First-principles data

ZrTiO4 (P-421m), (100) surface, 9.4 Å film by rigid-ion Morse (force field) -> surface energy per unit area 2.12 J m⁻²
tetragonal CaSbSr(100) surface (No. 139), t_film = 7.2 Å by DFT-PBEsol -> surface energy per unit area 0.71 J m⁻²
tetragonal ClO3ScSr2(100) surface (No. 129), t_film = 8.1 Å by DFT-r2SCAN -> surface energy per unit area 0.81 J m⁻²
orthorhombic HfPd6Zn5(010) surface (No. 65), t_film = 6.0 Å by DFT-r2SCAN -> surface energy per unit area 1.47 J m⁻²
hexagonal AlFe3Y2(10-10) surface (No. 194), t_film = 13.4 Å by DFT-PBEsol -> surface energy per unit area 1.57 J m⁻²
monoclinic Ge2In4Sr3(010) surface (No. 12), t_film = 4.6 Å by WC (remark: doubtful: it includes the strain energy of another functional's geometry) -> surface energy per unit area 0.79 J m⁻²
MgCd4Se2Te3 (R3m), (11-20) surface, 4.5 Å film by DFT-HSE06 -> surface energy per unit area 0.22 J m⁻²
tetragonal Co3MoNi4(100) surface (No. 139), t_film = 5.2 Å by SevenNet-l3i5 (machine-learned potential) -> surface energy per unit area 2.50 J m⁻²
tetragonal AgCu9(101) surface (No. 123), t_film = 7.7 Å by HSEsol (remark: doubtful: it includes the strain energy of another functional's geometry) -> surface energy per unit area 1.62 J m⁻²
rhombohedral Al6La2PtSi4(10-11) surface (No. 166), t_film = 10.8 Å by DFT-PBEsol -> surface energy per unit area 1.27 J m⁻²
hexagonal SrZn2(11-20) surface (No. 194), t_film = 8.7 Å by DFT-HSE06 (remark: doubtful: it includes the strain energy of another functional's geometry) -> surface energy per unit area 0.68 J m⁻²
rhombohedral Ga8GePt6(10-11) surface (No. 148), t_film = 11.8 Å by PET-OMAD-S (machine-learned potential) -> surface energy per unit area 1.24 J m⁻²
hexagonal AsBiHf4P2(11-20) surface (No. 187), t_film = 3.7 Å by HISS (remark: doubtful: it includes the strain energy of another functional's geometry) -> surface energy per unit area 1.16 J m⁻²
Hf2Nb2Zn (I4/mmm), (110) surface, 7.0 Å film by vdW-DF2 (remark: doubtful: it includes the strain energy of another functional's geometry) -> surface energy per unit area 1.70 J m⁻²
Y2Te3 (Fddd), (001) surface, 12.9 Å film by AM05 (remark: doubtful: it includes the strain energy of another functional's geometry) -> surface energy per unit area 0.37 J m⁻²
tetragonal Al5RhRu4(110) surface (No. 123), t_film = 8.4 Å by DFT-HSE06 (remark: doubtful: it includes the strain energy of another functional's geometry) -> surface energy per unit area 2.48 J m⁻²
monoclinic PtSiY2(001) surface (No. 11), t_film = 7.3 Å by DFT-PBEsol -> surface energy per unit area 1.35 J m⁻²
monoclinic F4MgMn(001) surface (No. 15), t_film = 5.5 Å by DFT-PBEsol -> surface energy per unit area 0.62 J m⁻²
In4GaP2As3 (C2), (100) surface, 4.7 Å film by HISS (remark: doubtful: it includes the strain energy of another functional's geometry) -> surface energy per unit area 1.11 J m⁻²
monoclinic C2Nb2Ti(110) surface (No. 15), t_film = 13.3 Å by PET-MAD-S 1.6 (machine-learned potential) -> surface energy per unit area 3.29 J m⁻²
monoclinic ordered GeS0.4Se0.4Te0.2(010) surface (No. 8), t_film = 3.9 Å by rev-vdW-DF2 -> surface energy per unit area 0.35 J m⁻²
tetragonal F3Li2Rb(100) surface (No. 139), t_film = 9.6 Å by PET-MAD-S 1.6 (machine-learned potential) -> surface energy per unit area 0.51 J m⁻²
monoclinic AsCaZn(010) surface (No. 12), t_film = 8.4 Å by r²SCAN+rVV10 -> surface energy per unit area 0.84 J m⁻²
tetragonal CoNb2(101) surface (No. 140), t_film = 5.7 Å by HISS+SOC (remark: doubtful: it includes the strain energy of another functional's geometry) -> surface energy per unit area 2.94 J m⁻²